Computed values

Q: What does a collision-limit estimate on ωB97M-V//PBE0-D3(BJ) with Lindemann falloff give for the gas-phase reaction ScCp3 → ScCp2 + Cp (remark: not checked against measurements)?
A: The log10 of an upper bound on the rate constant in s⁻¹ (300 °C, in 100 Pa of N2) is -5.1.

Task: estimate the a collision-limit estimate on r²SCAN-D4//PBE0-D3(BJ) with Lindemann falloff result for the gas-phase reaction CH3CH(CH3)NCHCHNC(CH2)CH3 → CH3CHNCHCHNC(CH2)CH3 + CH3 (remark: not checked against measurements).
Answer: log10 of an upper bound on the rate constant in s⁻¹ (300 °C, in 100 Pa of N2) -3.3